First-principles data

Q: What does HSE06 give for Tl2AgICl6 (space group C2/m, no. 12)?
A: The computed minimum direct band gap is 1.67 eV, the computed band-gap energy (incl. SOC) is 1.55 eV and the computed min. direct gap (incl. SOC) is 1.59 eV.

Q: What does HSE06 give for C22H16N2O14 (space group P-1, no. 2)?
A: The computed minimum direct band gap is 3.86 eV and the computed band-gap energy (incl. SOC) is 3.86 eV.

Task: estimate the r2SCAN result for LaCm(PO4)2 (space group I-4m2, no. 119).
Answer: computed minimum direct band gap 5.11 eV

Task: estimate the HSE06 result for K2SrHgCl6 (space group R3, no. 146).
Answer: computed minimum direct band gap 4.50 eV, computed band-gap energy (incl. SOC) 4.24 eV and computed min. direct gap (incl. SOC) 4.46 eV